DFT results

[r2SCAN+rVV10] AlSb (F-43m), Zr on Al's site: nearest-neighbour distance dNN of Zr (neighbour: Sb), charge +1 = 2.81 Å, displacement of Zr from the lattice site in charge state +1 = 0.18 Å, nearest-neighbour distance dNN of Zr (neighbour: Sb), charge 0 = 2.81 Å, displacement of Zr from the lattice site in charge state 0 = 0.15 Å, nearest-neighbour distance dNN of Zr (neighbour: Al), charge -1 = 2.87 Å, displacement of Zr from the lattice site in charge state -1 = 2.41 Å